DFT results

With r2SCAN+rVV10, we obtain for neutral Ti on the Mo site (site 2 of 3) in Ti-Mo compound TiMo7 [R-3m] (supercell of 32 atoms) a density of states within about 0.4 eV of the Fermi level of 0.558 states/eV per atom.
With DFT-r2SCAN, we obtain for the (0 1 0) face of Hf-Zn compound Hf5Zn [Cmmm] (t_film = 6.5 Å) a work function of 3.83 eV.
With r2SCAN+rVV10, we obtain for a substitutional Mn impurity at the W site (site 1 of 3) in ditungsten trinitride [Cm] (1/12 substitution) a substitution energy of 1.86 eV.
Calculations on the Pd-Au-Al compound PdAu3Al4 [Cc] with DFT-r2SCAN yield a mean distance from Au to its 10 nearest neighbours of 2.794 Å and a mean distance from Pd to its 10 nearest neighbours of 2.762 Å.
Calculations on the (11-20) face of potassium zinc antimonide KZnSb [P-6m2] (t_film = 9.0 Å) with optPBE-vdW yield an ionization energy of 3.76 eV.
With DFT-r2SCAN, we obtain for the (110) surface of ZnGeN2 [I-42d] (9.6 Å film) a computed band gap of 1.70 eV. As measured, bulk ZnGeN2 (orthorhombic, Pna21) has a band gap of 3.3 eV (direct).
Calculations on the (1 0 0) face of La-Co-Ga compound LaCo2Ga5 [Immm] (t_film = 9.9 Å) with DFT (LDA) (remark: doubtful: it includes the strain energy of another functional's geometry) yield a surface energy of 1.51 J/m2.
With r2SCAN+SOC, we obtain for NiAs-type IrSb(11-20) surface (t_film = 6.0 Å) a density of states within about 0.2 eV of the Fermi level of 0.771 states/eV per atom.
Calculations on the (1 0 0) face of calcium palladium hydride Ca2PdH4 [I4/mmm] (t_film = 5.3 Å) with DFT-HSE06 yield a computed band gap of 0.00 eV.
With DFT-HSE06, we obtain for the Nb-Mo compound NbMo3 [Immm] an energy of formation of -0.10 eV/atom.
Calculations on Pb4S2SeTe [Pm] with DFT-HSE06 yield a computed widest gap near the Fermi level of 0.681 eV and a computed gap between filled and empty levels of 0.681 eV.
With rVV10, we obtain for the Pd-Ga-Al compound PdGa4Al [I4/mcm] an elastic constant C33 of 159.6 GPa, an elastic constant C44 of 31.53 GPa and a Poisson's ratio (Hill average) of 0.277.